Calculated properties

Task: estimate the PBEsol on r²SCAN+rVV10 geometries result for the TiN/AlN/TiN stack in short circuit ((0001)-oriented wurtzite film, Ti-terminated (111) electrodes) (8 cation planes thick, rock-salt TiN strained to fit the film, abrupt single-domain model, with 2/3 N added for each outermost cation at its top interface, polarized away from the top interface) (remark: not checked against measurements; an electrode reconstructed; includes any change in the interface's reconstruction).
Answer: formation energy with respect to the stoichiometric interface and N₂ at 0 K, without corrections 0.15 eV per N added